As vacancy complexed with 2 H near the Al2O3/As-terminated GaAs(001) heterointerface, 0.7 Å into the GaAs from interface 1, the upper As-terminated (001) face of GaAs against Al2O3; r2SCAN (remark: one site in one model; one charge is only metastable; the same calculation in HSE06 missed its lab check); (0/-1) charge transition level above the VBM of GaAs: -0.21 eV
interstitial H atom near the interface of HfO2 with GaAs(110), 6.2 Å into the GaAs from interface 2, the lower (110) face of GaAs against HfO2, bonded to 1 As + 1 Ga at charge +1, bonded to 1 Ga at charge -1; HSE06 (remark: one site in one model; a metastable level; this method missed its lab check); (0/-1) charge transition level above the VBM of GaAs: 0.34 eV; trap level (0/-1) below EC of GaAs: 0.91 eV; 0/-1 CTL referenced to the VBM of amorphous HfO2: 3.52 eV; EC − Et (0/-1, a-HfO2): 2.03 eV
a P vacancy near the interface of pseudomorphic In0.5Ga0.5P on GaAs(001), 6.3 Å into the In0.5Ga0.5P from interface 1, at a site bonded to 2 Ga + 2 In; HSE06 (remark: one site in one model; a metastable level; this method missed its lab check); (+1/0) charge transition level above the VBM of GaAs: 0.84 eV; trap level (+1/0) below EC of GaAs: 0.41 eV; (+1/0) charge transition level above the VBM of In0.5Ga0.5P: 1.19 eV; trap level (+1/0) below EC of In0.5Ga0.5P: 0.57 eV; (0/-1) charge transition level above the VBM of GaAs: 0.83 eV; trap level (0/-1) below EC of GaAs: 0.42 eV